Calculated properties

Crystal	Space group	Method	Volume [Å³ per atom]
Zn₁₂Ge₅O₂₀(CO₄)	P1, no. 1	r2SCANh	12.7